Simulation summary

Cu2O (Pn-3m), at 6 GPa by r2SCANh -> calculated minimum direct band gap 1.799 eV [measured: Cu2O (Pn-3m) at ambient pressure: band gap = 2.2 eV (direct)]